Calculated properties

crystal; symmetry; method; result
SnPTe3; Pc; r²SCAN+rVV10; electron effective mass 0.63 electron masses
MFM-300(Sc) (C16H8O10Sc2); -; r²SCAN+rVV10; "field gradient Vzz (Sc) -2.24 ×10²¹ V/m²; field gradient's asymmetry (Sc) 0.75; quadrupole coupling size (Sc) 11.9 MHz; highest NQR line (Sc) 2.40 MHz"